First-principles data

At the r²SCAN molecular dynamics level, the recoil ejection of F from the surface of F/Ge(100) at a coverage of 6.3 nm⁻² (substrate initially bare with p(2×2) buckled dimers) (single trajectory, topmost F bonded to 1 surface Ge atom and given 5.165 eV of kinetic energy along the outward normal, 1.28 nm² supercell, T = 0 K) shows a magnetic moment within the F's atomic spheres (at 7.84 fs) of 0.00 μB, a magnetic moment within the F's atomic spheres (at 17.69 fs) of 0.00 μB, a magnetic moment within the F's atomic spheres (at 30.83 fs) of 0.49 μB, a magnetic moment within the F's atomic spheres (at 47.7 fs) of 0.61 μB and a magnetic moment within the F's atomic spheres (at 67.21 fs) of 0.62 μB.